K₂Tl₂Se₃S (#42) by RPA@r2SCAN -> alloy formation enthalpy from the I4/mcm parent compounds KTlSe₂ and KTlS₂ 7.665 meV/atom